Simulation summary

VP2O7 (P1), Cl substituting for O (site 2 of 4), 1 in 28; r2SCAN+rVV10; theoretical HOMO-LUMO gap: 0.544 eV
Ti4W (No. 11), (001) face, 20.7 Å thin film; HSE06 (remark: doubtful: it includes the strain energy of another functional's geometry); surface energy per unit area: 2.15 J m-2
CoPSe (cobalt phosphoselenide) (No. 29); GGA-PBEsol (remark: without LO-TO splitting); ω_max(Γ): 417 cm^-1
InAlS2 (No. 62); rev-vdW-DF2; orientationally averaged effective hole mass (harmonic average): 0.514 m_e
K2Pt (No. 225), (311) face, 11.3 Å thin film; HSE06; VBM depth below vacuum: 3.40 eV
Mg2Fe3P (No. 166), In on the Mg site, 25% In substitution; HSE06 (remark: not the ground state); mean density of states in a window of roughly ±0.4 eV centred on EF: 0.376 states/eV per atom; degree of spin polarisation around EF: -34.55 %; net μ_spin per cell: 14.14 μB; largest single-site spin moment (m_max): 2.650 μB
Zr2WTiTe8 (No. 12); r2SCAN+rVV10; average volume per atom: 28.3 Å³/atom
RuCoCu2Al5 (No. 44), (010) face, 18.5 Å thin film; r²SCAN; total magnetic moment per atom: 0.21 μ_B/atom
AuCu3Sn2Bi2 (No. 156), neutral Sn on the Au site, 32-atom supercell, referenced to the pure elements; r2SCAN+rVV10 (remark: doubtful: it includes the strain energy of another functional's geometry); formation energy E_f: 0.86 eV
Mn2TiS4 (No. 12), (110) face, 9.4 Å thin film; r²SCAN (remark: doubtful: it includes the strain energy of another functional's geometry); surface energy per unit area: 0.42 J m-2
In7P5As2 (No. 119), Zn on the In site (site 2 of 4), sublattice concentration 1/14; HSE06; theoretical HOMO-LUMO gap: 0.000 eV
ZrAuInSn (Pmmm); LDA; mean density of states in a window of roughly ±0.4 eV centred on EF: 0.429 states/eV per atom
CaZn (No. 166), (11-20) face, 8.7 Å thin film; PET-OMat-S (machine-learned potential); surface energy per unit area: 0.57 J m-2
YFe6Si6 (No. 191), (10-11) face, 7.4 Å thin film; r2SCAN+rVV10 (remark: doubtful: it includes the strain energy of another functional's geometry); surface energy per unit area: 2.12 J m-2
Hf3NbN4 (No. 166), (11-20) face, 4.7 Å thin film; HISS; work function Φ: 3.54 eV
HfTa5Mo4 (No. 123), (101) face, 9.5 Å thin film; r²SCAN; work function Φ: 3.72 eV
Ti2NbRu6Al3 (No. 164), (10-10) face, 3.7 Å thin film; PET-MAD-S 1.6 (machine-learned potential); surface energy per unit area: 3.00 J m-2
Sc3Co2Si3 (No. 63), Sb on the Si site (next to 3 Co, 5 Sc and 1 Si), sublattice concentration 1/18; GGA-PBEsol; energy of substitution: 0.98 eV
IrZn2Ge (No. 194), (0001) face, 12.3 Å thin film; rev-vdW-DF2; mean density of states in a window of roughly ±0.2 eV centred on EF: 0.223 states/eV per atom
V4InC2Sb (No. 187), (11-20) face, 6.1 Å thin film; HSE06 (remark: doubtful: it includes the strain energy of another functional's geometry); surface energy per unit area: 1.97 J m-2
Ba2ZnAl7 (No. 115), neutral Al self-interstitial, supercell of 40 atoms; BLYP; mean density of states in a window of roughly ±0.4 eV centred on EF: 0.297 states/eV per atom
Hf12Co3Pt (No. 202); GGA-PBEsol (remark: doubtful: the cell and its end members may not have kept one structure); mixing energy relative to Hf3Pt and Hf3Co in the Pm-3n structure: 1.217 meV atom⁻¹
ZrSnPt2S8 (No. 164), neutral S vacancy defect (site 4 of 4), 36-atom supercell, referenced to the pure elements; PET-OMat-S+D3(BJ) (machine-learned potential); formation energy E_f: 2.10 eV
Pt5Ni, (010) slab, approx. thickness 12 Å, Cu instead of the outermost Pt; HSE06 (remark: doubtful); work function Φ: 4.13 eV
HfZr7N8O4 (No. 44); r²SCAN; ΔEf: -2.37 eV per atom
La2NiTiO6 (R-3), (11-20) surface, 11.1 Å film; PET-OMat-S (machine-learned potential) (remark: not the ground state); surface energy per unit area: 0.90 J m-2
BaAl2Sn2 (No. 129); PET-OMAD-S (machine-learned potential); elastic stiffness coefficient c44: 17.92 GPa; ν_VRH: 0.362; longitudinal sound speed in the polycrystalline material: 3.482 km s⁻¹; polycrystalline transverse sound velocity: 1.619 km s⁻¹; θD from the mean sound velocity: 181.7 K
Pb3Zn2S5 (No. 12), neutral Pb on the Zn site, supercell of 30 atoms; HSE06; theoretical max. energy gap near EF: 1.824 eV; theoretical HOMO-LUMO gap: 1.824 eV
K2CaSn2S4 (No. 12), (010) face, 6.0 Å thin film; r2SCAN+rVV10; CBM depth below vacuum: 2.16 eV
ZrTi5C6 (No. 164), vanadium on the Ti site (site 1 of 3), 20% V substitution; LDA; mean density of states in a window of roughly ±0.4 eV centred on EF: 0.253 states/eV per atom
SrYCr2O8 (No. 119), Co on the Cr site (site 2 of 2), sublattice concentration 1/6; r²SCAN; mean density of states in a window of roughly ±0.4 eV centred on EF: 0.346 states/eV per atom; degree of spin polarisation around EF: 47.50 %; net μ_spin per cell: 5.957 μB; largest single-site spin moment (m_max): 3.069 μB
Ti2Nb2C3N (No. 166); SevenNet-0 (machine-learned potential); ΔEf: -0.95 eV per atom